{"compound": "(101) surface of α-cristobalite SiO2 with a single-silanol density of 4.9 nm⁻²", "system": "etch step (*O)3Ge(OH) + HF(g) → (*O)3GeF + H2O(g) (HF replacing OH; Ge in place of the reacting Si atom), periodic slab with a lateral area of 1.63 nm²", "method": "HSE06-D3(BJ)//r2SCAN+rVV10", "remark": "r2SCAN+rVV10 missed its lab check on barriers", "activation barrier (from the adsorbed state) [eV]": 1.01, "transition-state energy (relative to the separated reactants) [eV]": 0.39, "reverse barrier (from the adsorbed products) [eV]": 1.16}
{"compound": "H-Si(111) surface with each top Si atom singly terminated", "system": "etch step (*Si)3Si• + NF3(g) → (*Si)3SiF + NF2(g) (the dangling bond taking F from NF3), periodic slab with a lateral area of 1.15 nm²", "method": "r2SCAN+rVV10", "remark": "this method missed its lab check on barriers; semilocal DFT tends to lower or remove radicals' barriers", "activation barrier (from the adsorbed state) [eV]": 0.15, "transition-state energy (relative to the separated reactants) [eV]": -0.02, "reverse barrier (from the adsorbed products) [eV]": 3.36, "overall barrier (largest rise from any state to a later one, desorption included) [eV]": 0.15}
{"compound": "amorphous Si3N4, surface groups: 4.3 NH2/nm² + 4.3 NH/nm²", "system": "reaction N-H* + Hf(NEtMe)4 → N-Hf(NEtMe)3* + HNEtMe (Hf(NEtMe)4 = tetrakis(ethylmethylamido)hafnium) at a full inhibitor layer of acetic acid (bound by AcOH + NH2* → C2H3O2* + NH3; 4.3 per nm²), less one molecule per cell,, lateral cell area: 1.16 nm²", "method": "rev-vdW-DF2//r2SCAN+rVV10", "remark": "not checked against measurements; crowded by its periodic images; its edge-sharing tetrahedra may be unusually reactive; one patch of a glass that a learned potential made; the slab has a lower form", "activation barrier (from the adsorbed state) [eV]": 1.29}
{"compound": "clean Si(001)-2×1, with its top three layers of Ge", "system": "reaction SiH3CH3(g) → SiH2CH3* + H* (dissociative adsorption) at the two atoms of one dimer (bare Ge and bare Ge), 2.36 nm² cell", "method": "rev-vdW-DF2//r2SCAN+rVV10", "remark": "r2SCAN+rVV10 missed its lab check on barriers", "activation barrier (from the adsorbed state) [eV]": 0.68, "transition-state energy (relative to the separated reactants) [eV]": 0.31, "reverse barrier [eV]": 1.53, "overall barrier (largest rise from any state to a later one) [eV]": 0.68}
{"compound": "amorphous Al2O3 with 7.2 OH per nm²", "system": "reaction C2H5O* + H* → EtOH at a full inhibitor layer of ethanol (bound by EtOH + OH* → C2H5O* + H2O; 5.4 per nm²), 1.11 nm² cell", "method": "optB88-vdW//r2SCAN+rVV10", "remark": "r2SCAN+rVV10 missed its lab check on layers' densities and losses; one patch of a glass that a learned potential made; the slab has a lower form", "activation barrier [eV]": 0.26, "reaction energy (to the adsorbed products) [eV]": 0.00, "reaction energy (to the separated products) [eV]": 0.88, "desorption energy of the gaseous product [eV]": 0.88}
{"compound": "adsorbate-free monoclinic HfO2(-111)", "system": "reaction Hf(NMe2)3* → Hf(NMe2)2* + NMe2* (further dissociation; following Hf(NMe2)4 → Hf(NMe2)3* + NMe2*; the grafted Hf is bonded to three O of the surface), 1.31 nm² slab cell", "method": "HSE06-D3(BJ)//r2SCAN+rVV10", "remark": "not checked against measurements", "activation barrier [eV]": 1.84, "reverse barrier [eV]": 0.49}
{"compound": "W(110) (clean surface)", "system": "reaction HfCp(NMe2)3 → Hf(C5H5)(NMe2)2* + NMe2* (HfCp(NMe2)3 = (cyclopentadienyl)tris(dimethylamido)hafnium) at a full inhibitor layer of methanethiol (bound by MeSH → CH3S* + ½ H2; 8.1 per nm²), less one molecule per cell,, lateral cell area: 1.48 nm²", "method": "rev-vdW-DF2//r2SCAN+rVV10", "remark": "not checked against measurements; from a constrained structure, not a true saddle; its electronic state is in doubt; the reference layer relaxed to a lower form", "activation barrier (from the adsorbed state) [eV]": 5.05}
{"compound": "bare Ru(0001)", "system": "reaction HfCp(OMe)3 → C8H13HfO3* + H* (by C-H scission; HfCp(OMe)3 = (cyclopentadienyl)trimethoxohafnium), 1.01 nm² cell", "method": "r2SCAN+rVV10", "remark": "this method missed its lab check on barriers; crowded by its periodic images", "activation barrier (from the adsorbed state) [eV]": 0.53, "transition-state energy (relative to the separated reactants) [eV]": -2.48}